bare (110)-oriented GaAs substrate, etch step *Ga + *AsH2 + HCl(g) → *Ga-Cl + AsH3(g) (HCl turning AsH2 into AsH3; once the site has reacted with 2 HCl), supercell cross-section 1.35 nm² by HSE06-D3(BJ)//r2SCAN+rVV10 (remark: not checked against measurements; a lower path may exist) -> E(TS) − E(adsorbed reactants) 0.87 eV, TS energy relative to isolated reactants 0.32 eV, Ea,rev (from adsorbed products) 0.50 eV
alpha-Al2O3 (space group R-3c, no. 167), Os(Al) defect, charge +3, spin 1, about C1 symmetry, nucleus: Os with 6 O at 1.83 to 1.96 Å, part of the defect and with the most spin by DFT-HSE06 (remark: transition-metal guests' couplings missed their lab check; much of the isotropic part may be the PAW potential's error; the PAW potential made test molecules' isotropic parts too large; the orbital term is left out, and may be large; the isotropic part lacks core polarization; in a test radical the isotropic part was over 25% off the all-electron value) -> ¹⁸⁹Os isotropic hyperfine coupling constant -329 MHz
non-crystalline SiO2 of normal mass density from a bond-switching simulation, one Cl2 molecule, site of lowest insertion energy in one supercell, nearest atom of the unperturbed glass 2.88 Å from its center, tightest contact Cl–O 3.10 Å by r2SCAN on r2SCAN+rVV10 geometries (remark: not checked against measurements; the glass is a bond-switching model) -> binding energy of the dissolved species in the host (free gas as zero, negative if bound) -0.08 eV
Nb4N3 (space group I4/mmm, no. 139), Ge interstitial migration by DFT-r2SCAN (remark: not checked against measurements; a lower path may be missing) -> migration barrier within the (001) plane 3.97 eV, upper bound on the migration barrier for three-dimensional diffusion 5.81 eV, solution energy at the highest saddle point, relative to bulk Ge 7.71 eV
SiO2 on Si0.75Ge0.25(001) strained to Si, Si atom (bonded to 3 Si at 2.35 to 2.55 Å and 1 Ge at 2.47 Å; 2.1 Å from the defect's centre; 7.8 Å into the Si0.75Ge0.25 from the interface) at a Si vacancy (charge -2; 8.9 Å into the Si0.75Ge0.25 from the interface) in a stack by HSE06 ΔSCF (remark: atoms' shifts narrowly missed their lab check; one small model of the interface; the alloy is an ordered stand-in; the frozen core made Si's shifts 12% too large in test molecules) -> ΔEB(Si 2p) with respect to the mean EB inside the Si0.75Ge0.25 without the defect -0.87 eV
the gas-phase protolysis SiH(N(CH3)2)(OH)2 + H2O → Si(N(CH3)2)(OH)3 + H2 by ωB97X-D3(BJ) -> interatomic distance R(Si-O) of the newly created bond in the first product 1.64 Å, Mayer bond order of the new Si-O bond in the first product 1.25, Hirshfeld charge of Si in the first product 0.54 e, length of the hydrogen–hydrogen bond formed in the second reaction product 0.76 Å, order of the new H–H bond in the second reaction product from Mayer analysis 1.00
CH3C(CH)(CH3)NH2* → CH3C(C)(CH3)NH2* + H* on W(110) by RPBE//rev-vdW-DF2 -> transition-state energy relative to the adsorbed reactant 0.25 eV
the reaction Rh(EtCp)(cod)* → Rh(cyclo[CCH2CH2CHCHCH2CH2CH])(EtCp)* + H* on Rh(211) precovered with 7.3 CO per nm², 1.78 nm² cell, cod: 1,5-cyclooctadiene by r2SCAN+rVV10//rev-vdW-DF2 (remark: the same calculation in rev-vdW-DF2 missed its lab check on clean surfaces' barriers; the slab's lower magnetic state isn't used) -> transition-state energy relative to the adsorbed reactant 0.54 eV, TS energy vs. gas-phase reactant -2.19 eV, difference in gas-referenced transition-state energy between the covered and clean surfaces (covered − clean) 1.24 eV
wurtzite GaN (space group P63mc), Mn on Ga's site next to interstitial Li, charge +1, spin 2, about C1 symmetry, nucleus: Ga with 4 N at 1.89 to 2.01 Å and 1 Li at 2.33 Å, 3.4 Å from the atom with the most spin by DD-PBE0 on HSE06 geometries -> ⁶⁹Ga quadrupolar coupling constant CQ -23.9 MHz, net spin within the atom's Voronoi cell 0.009 electrons
amorphous In-Ga-Zn oxide (In:Ga:Zn = 1:2:1), Zn atom (bonded to 5 O; 3.97 Å from the defect) at an O vacancy (charge 0; the missing O was bonded to 1 In and 2 Ga; nearest metals Ga at 1.6 Å, In at 1.9 Å, Ga at 2.4 Å, Zn at 2.8 Å and In at 3.6 Å) by HSE06 on r2SCAN geometries (remark: such values missed their lab check; a learned potential made the glass) -> ⁶⁷Zn NMR quadrupolar coupling parameter C_Q 12.0 MHz
substitutional Cl at the O site in a-InGaZnO with In:Ga:Zn = 3:1:1, average over sites by DD-PBE0 (remark: a learned potential made the glass; not checked against measurements; some sites trap no further electrons; some of its traps are shallow in r2SCAN, and may ionise in a larger cell) -> Ec − ε(+/−) -0.80 eV
phosphorus-doped P6₃mc GaN with 1.39% substitution on the nitrogen sublattice (6.1×10²⁰ dopant atoms/cm³), periodic neutral impurities, r2SCAN lattice of the undoped host, spin-orbit coupling neglected by LAK on r2SCAN geometries (remark: not checked against measurements) -> change in VBM energy due to doping, with the host atom cores as reference 0.047 eV, unfolded weight at the valence band edge Ev 95 %, P character at the top of the valence band 8.4 %, host-core-aligned shift of the conduction band minimum (CBM) with doping 0.045 eV, band-unfolding weight of the CBM state 98 %, CBM weight on P 0.5 %
bare (10-10) face of AlN, surface N atom (bonded to 3 Al, and to C of the adsorbate; level with the adsorbate-free surface's top heavy atom) beside intact adsorbed hexafluorobutadiene, adsorption density 1.08 nm⁻² by HSE06 ΔSCF on r2SCAN+rVV10 geometries (remark: its lab check passed, but had no case like this; at best metastable, as a reacted form is lower) -> N 1s core-level binding energy (CLBE, from the surface's pre-adsorption vacuum level, aligned to one measured peak) 402.54 eV, XPS chemical shift of N 1s from the substrate component 1.42 eV
transition state of the gas-phase abstraction Cu(Me-amd) + OH → Cu(CH3NC(CH2)NCH3) + H2O, doublet path; Me-amd: N,N'-dimethylacetamidinate by ωB97X-D3(BJ) -> imaginary frequency ν‡ (absolute value) 1071 cm-1, length of the additional Cu-O bond between the two reactants 2.03 Å, MBO(Cu–O) for the additional bond between reactants 1 and 2 0.43, overall charge on the first reactant's atoms by Hirshfeld (stockholder) partitioning 0.21 e, net spin population on the first reactant fragment 1.00
free-standing (-111) slab of monoclinic (P21/c) Hf0.5Zr0.5O2 with 6 cation layers, Hf and Zr in alternate planes, with 2 H2O taken up on each face, doped with 1 Si for Hf per 44 Å² cell, dopants in the outermost cation layer at the face with the higher vacuum level before doping by r2SCAN on r2SCAN+rVV10 geometries (remark: not checked against measurements; includes a lasting rearrangement of the host) -> Si substitution energy referenced to α-cristobalite (taken up) and monoclinic HfO2 (given off) 0.897 eV per Si
N replacing O near the interface of an amorphous SiO2 layer on amorphous InGaZnO4, site in the amorphous SiO2 film, 5.5 Å off interface 1, CN = 2 (Si) by TASK (remark: one site in one model; the same calculation in HSE06 missed its lab check) -> disproportionation energy U_eff for 2 D^q → D^(q+1) + D^(q−1), q = 0 1.86 eV
bare Mo(110), band of the C-H stretch of CH bonded to two C and two Mo (the higher in wavenumber of 2 such; one mode per cell) at the reacting site after the step C5H5* → C5H4* + H* (earlier: Cp is adsorbed alone), 1.1 nm² cell by DFT-PBEsol (remark: such values missed their lab check in r2SCAN+rVV10; the product may have lower forms) -> band position (harmonic approximation) 2758 cm-1
non-passivated (11-20) surface of 4H-SiC, reacted MeOH (split into CH3O (on Si) and H (on C)), adsorption density 0.93 nm⁻² by r2SCAN on r2SCAN+rVV10 geometries (remark: other products may be lower) -> vacuum-level shift upon adsorption (vs. the adsorbate-free surface) -0.34 eV
Si-I, Pt(Si)–Sb(Si) center, overall spin moment 0 μB when the defect charge is +1, 1 μB when it is 0 by HSE06 + one-dimensional multiphonon theory (remark: from an extrapolated curve; other routes probably dominate; such values missed their lab check badly, and real capture can be far faster) -> direct NMP electron capture cross section, 300 K, charge state +1 1.2e-19 cm², direct NMP electron capture cross section, 150 K, charge state +1 6.2e-22 cm², direct NMP electron capture cross section, 450 K, charge state +1 2e-18 cm², electron capture coefficient Cn at room temperature by direct multiphonon capture, initial charge state +1 2.5e-12 cm³/s, apparent activation energy for thermally activated electron capture, from σn(T) near 300 K, capture at charge +1 0.20 eV, direct multiphonon hole capture cross-section at room temperature, charge state 0 1.4e-18 cm²
Si0.5Ge0.5(100)-(2×1) with one Cl per dimer atom, etch step H(g) → H (on the site's own Si), with the surface's Si-Ge parted (the first reaction of H• near the Si-Ge back bond of (*Ge)(*GeCl)(*Si)SiCl), 1.22 nm^2 surface supercell by r2SCAN+rVV10 (remark: not checked against measurements; one random arrangement of the alloy) -> E_ads before reaction (negative = bound) -0.07 eV, energy of the product relative to the separated reactants -1.37 eV
unpassivated clean AlSb(110) surface, reaction As2(g) → As2* (adsorption of a growth species), periodic surface cell, 1.61 nm² by RPBE//r2SCAN+rVV10 (remark: not checked against measurements) -> adsorption energy (negative values indicate binding) -0.70 eV
(-111) facet of monoclinic ZrO2 hydroxylated to 4.5 bridging OH sites per nm², band of the Zr-O stretch of OH bonded to Hf and Zr (one mode per cell) at the reacting site after the step O-HfCl3* + H2O → O-HfCl2(OH)* + HCl (earlier: HfCl4 binds at O-H and loses Cl as HCl), supercell cross-section 1.3 nm² by r2SCAN+rVV10 (remark: the product may have lower forms) -> average bond length for the stretching mode 2.182 Å, interatomic force constant along the bond axis, from the Cartesian Hessian 5.6 eV/Å²
TiN (space group Fm-3m), Be migration by the interstitial mechanism by DFT-r2SCAN -> q_Bader(Be) at the transition state 1.58 e, μ(Be) at the transition state 0 μB, V_rel (saddle point) 10.9 Å^3, shortest Be–N separation in the transition-state geometry 1.52 Å
amorphous In-Ga oxide (In:Ga = 1:5), O atom (bonded to 3 Ga at 1.81 to 2.01 Å), defect-free, quenched sample 8 by r2SCAN with semicore states (remark: such values missed their lab check; a learned potential made the glass) -> NQCC C_Q for ¹⁷O 5.18 MHz
step Si3H8* + Cl* → SiH3SiH2SiH2* + HCl* on Si-terminated NiSi2(111) at a pre-existing Cl coverage of 8.7 per nm², cell cross-section 1.15 nm^2 by r2SCAN+rVV10//rev-vdW-DF2 (remark: the same calculation in rev-vdW-DF2 missed its lab check on clean surfaces' barriers; the surface itself rearranges; the layer rearranges into a higher form than its reference, and a lower one may exist; the barrier may be too high, as the path starts above the reactants' lowest state; only an estimate, as no saddle converged) -> activation barrier with respect to the separately adsorbed reactants 2.61 eV, activation energy of the reverse reaction from the separately adsorbed products 1.97 eV
F-43m CdTe host with copper incorporated at 6.25% of the cadmium lattice positions (9.0×10²⁰ cm⁻³), periodic dopant array, charge state q = 0, cell fixed to the undoped r2SCAN+rVV10 lattice, no SOC by DFT-r2SCAN (remark: not checked against measurements) -> number of free holes per dopant atom 1
a-Al2SiO5, reaction Al-O + H2 → Al-H + H-O of one molecule with one Al-O bond, one typical bond, r = 1.74 Å, θ(Al–O–Al) = 100°/129° to it, nearest neighbors of attacked Al: 4 O, of leaving O: 3 Al by PBE0-D3(BJ) on r2SCAN+rVV10 geometries (remark: a learned potential made the glass; the attacked bond doesn't fully break) -> computed supercell band gap at Γ in the product state 6.03 eV
reaction Si2H6* → 2 SiH3* on Si-terminated PtSi(011) (axes b < a < c) precovered with 15.8 Si per nm², cell cross-section 1.58 nm^2 by harmonic transition-state theory on RPBE//rev-vdW-DF2 (remark: the surface itself rearranges; the layer rearranges into a lower form than its reference; the search may have missed a lower arrangement of the layer) -> base-10 logarithm of the per-site reverse rate constant in s⁻¹ at 300 °C and unit coverages -8.7
Mg_Hf substitutional defect in the TiN(001)/m-HfO2(010)/TiN(001) heterostructure with 7.5 O/nm² in excess, 3.1 angstrom from the electrode's outer atomic plane at interface no. 1, inside monoclinic HfO2, bonding partners 7 O, 9.4×10¹³ per square centimetre by DFT-PBEsol (remark: one site in one model; includes a wider rearrangement of the stack; only its sign was checked against measurements) -> Δφbn (positive if EWF rises) 0.28 eV
In on Hf's site near the interface of amorphous HfO2 on amorphous InGa3Zn2O8, 1.8 Å into the amorphous HfO2 from interface 1, at a site bonded to 6 O by DFT-HSE06 (remark: one site in one model; involves a charge at which the stack's own anions bond to each other; this method missed its lab check) -> Fermi level above the amorphous InGa3Zn2O8 VBM at which charge states +1 and -1 have equal formation energy 1.78 eV, depth of the (+1/-1) defect level below the conduction band edge of amorphous InGa3Zn2O8 1.08 eV, Fermi level above the amorphous HfO2 VBM at which charge states +1 and -1 have equal formation energy 1.23 eV, depth of the (+1/-1) defect level below the conduction band edge of amorphous HfO2 4.32 eV
α-AlF3(01-12) with one added AlF3 unit, reaction Al* + PEt3(g) → Al(PEt3)* at the added Al atom (originally bonded to 5 F), 1.92 nm² cell by ωB97M-V//r2SCAN+rVV10 (remark: not checked against measurements; a state may be metastable) -> ΔE of ligand uptake -1.13 eV
diamond (C), Pd(C) defect, overall spin moment 2 μB when the defect charge is 0, 3 μB when it is -1 by DFT-HSE06 (remark: the spin is unsure) -> offset ΔQ of the potential energy curve minima for charge states 0 and -1 1.07 amu^½ Å, largest atom displacement on changing charge state, 0/-1 0.11 Å